DFT results

crystal & symmetry & system & theory & remark & result \\
\hline
gas-phase dissociation Zr(OiPr)2⁻ → Zr(OiPr) + OiPr⁻ & - & - & ωB97M-V//ωB97X-D3(BJ) & not checked against measurements & E_diss at 0 K 3.86 eV \\
gaseous triethylaluminium (AlEt3) & - & Al atom (bonded to 3 C), free molecule & r2SCAN ΔSCF on r2SCAN+rVV10 geometries & its lab check passed, but lacked some of these elements & XPS chemical shift of Al 2p3/2 vs. Al bonded to 3 Cl in AlCl₃(g) -3.73 eV; ΔBE_initial(Al 2p3/2) vs. Al bonded to 3 Cl in AlCl₃(g) -3.57 eV; final-state relaxation contribution to the Al 2p3/2 chemical shift from aluminum bonded to 3 chlorine atoms in the free AlCl₃ molecule -0.16 eV \\
capacitor at V = 0 (film: wurtzite Zn₀.₆₇Mg₀.₃₃O (0001), both electrodes: TiN (111) with N termination) & - & t = 8 cation layers, cation-ordered alloy (minority species in zigzag chains), TiN (B1) strained to lattice-match the film, abrupt monodomain model, P directed toward this interface & r2SCAN+rVV10 & not checked against measurements; the electrode is strained by up to 6.1%; an electrode reconstructed & d(outermost film cations–first electrode plane) 1.92 Å; corrugation of the electrode plane nearest the film 0.05 Å; net charge of the nearer electrode half by Bader partitioning, normalised to interface area -4.33 e/nm²; ⟨q_Bader⟩ of the film's outermost O atoms -1.38 e; maximum O–cation rumpling at the film's termination (positive for O outward) -0.66 Å \\
indium gallium oxide (amorphous, 1 In per 1 Ga) & - & O atom (neighbours In at 2.08 Å (which has 5 O), In at 2.09 Å (5 O), In at 2.14 Å (6 O); 2.43 Å from the defect) at an O vacancy holding one H (charge +1; as H on metal; the missing O was bonded to 3 In and 1 Ga; nearest metals Ga at 1.9 Å, In at 2.2 Å, In at 2.5 Å, In at 2.8 Å and In at 3.2 Å) & LAK ΔSCF on r2SCAN geometries & not checked against measurements; a learned potential made the glass; without the cell's charged background, about 0.2 eV higher per unit of positive charge & O 1s core-level shift (CLS) from the mean O binding energy in the pristine film -0.32 eV \\
clean NiAl(110) & - & C atom (bonded to 3 H and C; 3.7 Å above the adsorbate-free surface's top heavy atom) of intact adsorbed iPrOH, surface concentration Γ = 1.08 nm⁻² & PBEsol ΔSCF on r2SCAN+rVV10 geometries & its lab check passed, but had no case like this; the hole is probably overscreened in this small cell & C 1s core-level binding energy (CLBE, Fermi-level reference, aligned to one measured peak) 285.45 eV \\
added Na atom in a-TiSi₂O₆ & - & E_F at midgap & r²SCAN & not checked against measurements; a learned potential made the glass & most stable charge state 1 e \\
reaction Co(CH₂CHCH₂)(CO)₃(g) + SiH₃N(CH₃)₂(g) → Co(N(CH₃)₂)(CO)₃(g) + SiH₃CH₂CHCH₂(g) (ligand exchange) & - & - & r2SCAN-D4//ωB97X-D3(BJ) & not checked against measurements; a ground state's spin is unsure & H(products) − H(reactants) at 298 K 133.0 kJ mol⁻¹ \\
reaction CoCp(CO)2* + O* → CoCp(CO)* + CO2* on Co(0001) & - & - & r2SCAN+rVV10//rev-vdW-DF2 & this method puts whole depositions too far uphill; its magnetic state may differ from rev-vdW-DF2's & surface reaction energy ΔE, each adsorbate in its own cell 0.93 eV \\
titanium diboride (TiB₂) & P6/mmm, hexagonal & interstitial copper (Cuᵢ) diffusion & r²SCAN & not checked against measurements; may not be converged with the cell's size & highest saddle-point energy along the Cu diffusion path relative to bulk Cu 9.04 eV \\
hydroxylated wurtzite ZnO(0001), with 5.6 bridging OH per nm² & - & O atom (in C5H7O2; bonded to C, and to Zn of the surface; one of 2 alike) of reacted acetylacetone (enol) (split into C5H7O2 (on Zn) and H (on O)), coverage 0.92 per nm² & r2SCAN+rVV10 & the slab has an unscreened polarization field; other products may be lower & bonded O–C distance 1.26 Å; length of the O-Zn bond to the substrate 2.01 Å; Δz above the uppermost heavy atom of the adsorbate-free surface 0.6 Å \\
single Rh adatom on Rh(111) with a 3:1 Rh:Al mixed surface layer & - & - & transition-state theory on r2SCAN+rVV10 with PBEsol's prefactor & not checked against measurements; the slab's magnetism may be an artefact; the added element's arrangement is assumed & k_hop per path along the easiest direction (T = 25 °C) 1.1e+07 s⁻¹; k_hop per path along the easiest direction (T = 100 °C) 1.3e+08 s⁻¹; k_hop per path along the easiest direction (T = 250 °C) 2.2e+09 s⁻¹; k_hop per path along the easiest direction (T = 400 °C) 1.1e+10 s⁻¹ \\
amorphous Ga-Zn oxide (Ga:Zn = 1:5) & - & O atom (bonded to 4 Zn; 3.06 Å from the defect) at interstitial H (charge +1; as a hydroxyl; nearest metals Zn at 2.4 Å, Zn at 2.6 Å, Zn at 2.6 Å, Zn at 2.6 Å and Zn at 2.7 Å) & HSE06 on r2SCAN geometries & such values missed their lab check; a learned potential made the glass & ¹⁷O NMR quadrupolar coupling parameter C_Q -1.27 MHz \\
gas-phase ion-pair dissociation e⁻ + BFBr → BBr⁺ + F⁻ + e⁻ & - & - & ωB97M-V//ωB97X-D3(BJ) & not checked against measurements & thermochemical threshold E_th(0 K) 11.77 eV \\
glassy Ga₂O₃ & - & H atom (neighbours Ga at 1.61 Å (which has 4 O), Ga at 1.76 Å (3 O); nearest O at 2.55 and 2.56 Å) at an O vacancy holding one H (charge 0; as H on metal; the missing O was bonded to 3 Ga; nearest metals Ga at 1.7 Å, Ga at 1.8 Å, Ga at 2.1 Å, Ga at 3.4 Å and Ga at 3.4 Å) & HSE06 on r2SCAN geometries & a learned potential made the glass; this form is never the stable one in HSE06 & atomic s spin population ρ_s in the PAW sphere 0.029 electrons \\
the gas-phase ion-pair formation e⁻ + Ir(acac)(CO)2 → Ir(acac)(CO)⁻ + CO⁺ + e⁻ & - & acac: acetylacetonato & ωB97M-V//ωB97X-D3(BJ) & not checked against measurements & thermochemical threshold E_th(0 K) 15.46 eV \\
freestanding (011̄2)-oriented α-Al₂O₃ (corundum structure, R3̄c) film 8 cation layers thick & - & indexed with a = 4.8 Å, b = 4.8 Å, c = 13.0 Å, clean slab biaxially strained by +2% & r2SCAN+rVV10 & not checked against measurements & layer-averaged bond length for cation layer 1 (layer 1 outermost, both faces averaged) 1.866 Å; layer-averaged bond length for cation layer 2 (layer 1 outermost, both faces averaged) 1.923 Å; layer-averaged bond length for cation layer 3 (layer 1 outermost, both faces averaged) 1.902 Å; layer-averaged bond length for cation layer 4 (layer 1 outermost, both faces averaged) 1.915 Å \\